First-principles data

TaNb2WS8 (Pmm2), Br substituting for S (next to 1 Nb and 2 Ta), 1 in 16
functional: DFT-PBEsol
remark: doubtful: it includes the strain energy of another functional's geometry
substitution energy: -0.38 eV